Computed values

Calculations on Hf-site Sn in monoclinic hafnium(IV) oxide (charge +1, spin 1/2, about C1 symmetry, nucleus: Hf with 7 O at 2.04 to 2.24 Å, 2.24 Å from the atom with the most spin) with PBEsol on HSE06 geometries (remark: the isotropic part lacks core polarization) yield an isotropic hyperfine coupling constant of ¹⁷⁷Hf of -9.89 MHz and an axial part (A∥ − A_iso)/2 of the ¹⁷⁷Hf hyperfine tensor of -0.34 MHz.